Simulation summary

Q: What does r2SCAN+rVV10 give for Ba6SbAs2P (P21/c)?
A: The closest Ba–P contact distance is 3.10 Å, the closest Ba–As contact distance is 3.23 Å and the closest Ba–Sb contact distance is 3.34 Å.

Task: estimate the r2SCAN+U result for KCaCrF6 (potassium calcium chromium fluoride) (P-31c).
Answer: per-atom electron population of the occupied K(3p) states 6.0, occupied K 3p band center relative to the valence band maximum -11.00 eV, per-atom electron population of the occupied Cr(3d) states 3.9, occupied Cr 3d band center relative to the valence band maximum -1.95 eV, per-atom electron population of the occupied F(2p) states 5.7 and occupied F 2p band center relative to the valence band maximum -3.39 eV

Task: estimate the r2SCAN shifted to the HSE06 gap result for LiAg2ScF6 (P21/c).
Answer: lowest photon energy with direct absorption coefficient α_dir ≥ 1 μm⁻¹ 5.21 eV, calculated absorption onset energy minus bandgap 0.74 eV, lowest photon energy with direct absorption coefficient α_dir ≥ 10 μm⁻¹ 7.03 eV, absorption coefficient at 589 nm from direct transitions 0.00 per μm and ideal solar cell efficiency for a 0.5 μm thick absorber with direct absorption only 0.0 %

Q: What does r²SCAN give for Mg16WAl12 (R3m)?
A: The nearest-neighbour Al–Al distance is 2.59 Å, the closest Mg–W contact distance is 2.75 Å, the closest Mg–Al contact distance is 2.86 Å and the nearest-neighbour Mg–Mg distance is 2.95 Å.

Task: estimate the r²SCAN result for MgPt3B (magnesium platinum boride) (R-3m).
Answer: Pt 5d partial density of states at the Fermi level per eV per Pt atom 0.15 and B 2p partial density of states at the Fermi level per eV per B atom 0.18

Task: estimate the r²SCAN result for Fe3Zn10 (Fmm2).
Answer: average Bader charge of Fe 0.02 e and average Bader charge of Zn -0.01 e

Task: estimate the r²SCAN result for RhPdPtSn intermetallic (Pmmm).
Answer: per-atom electron population of the occupied Sn(5s) states 1.4, centroid of the occupied Sn 5s PDOS (EF = 0) -7.75 eV, per-atom electron population of the occupied Sn(5p) states 2.5 and centroid of the occupied Sn 5p PDOS (EF = 0) -4.50 eV

Task: estimate the r²SCAN result for Ba4CaTa3O12 (Im-3m) (remark: metallic, and in good metals electrons carry most of the heat).
Answer: bulk/shear modulus ratio 1.78, longitudinal acoustic velocity 5.97 km/s, vt 3.38 km/s, average speed of sound 3.76 km/s, Debye temp. 461 K and minimal lattice thermal conductivity (k_min) 1.2 W/(m K)

Q: What does r2SCAN with spin–orbit coupling give for YFeCuSi2 (yttrium iron copper silicide) (I-4m2)?
A: The magnetic anisotropy energy density is 0.056 MJ/m³ and the magnetocrystalline anisotropy energy is 0.027 meV per magnetic atom.

Q: What does r²SCAN give for SrMgZnIn2 (I4mm)?
A: The unscreened plasma frequency is 5.69 eV, the rms electron group velocity at EF is 8.67 ×10⁵ m/s, the ρλ is 13.5 ×10⁻¹⁶ Ω m², the lowest plasma frequency ωp is 4.98 eV, the largest intraband plasma frequency is 6.02 eV and the resistivity scaling figure of merit ρλ for the best axis is 12.2 ×10⁻¹⁶ Ω m².

Task: estimate the r²SCAN result for Pu3CSb (Pm-3m).
Answer: imaginary dielectric function ε2 (interband only) at 3 eV 10 and imaginary dielectric function ε2 (interband only) at 5 eV 9.5

Task: estimate the r²SCAN result for NbNiAs2 (niobium nickel arsenide) (Pnma).
Answer: C11 237 GPa, C12 123 GPa, C13 110 GPa, C22 300 GPa, C23 107 GPa and C33 226 GPa

Task: estimate the r2SCAN+rVV10 result for Ag2AlSbSe4 (P1).
Answer: hole effective mass at 18° from [1−10] 0.54 m0, hole effective mass at 16° from [10−1] 0.99 m0 and hole effective mass at 10° from [111] 1.7 m0

Task: estimate the r²SCAN result for BiGeTeO6 (P-31c).
Answer: shear elastic modulus 59.8 GPa, tensile modulus 158 GPa, lateral contraction ratio ν 0.32, calculated density 7.07 g/cm^3, modulus of hydrostatic compression 139 GPa and universal elastic anisotropy (AU) 0.67

Q: What does r2SCAN with spin–orbit coupling give for Zr2RuPtBi2 (I-42d)?
A: The spin-orbit-induced spin splitting in the valence band is 0.00 meV and the conduction-electron spin splitting is 0.00 meV.

Q: What does r2SCAN+rVV10 give for Cs2Mg3SnAs4 (cesium magnesium tin arsenide) (Cm)?
A: The EFG Vzz (Sn) is -8.19 ×10²¹ V/m² and the EFG asymmetry parameter η at the Sn site is 0.95.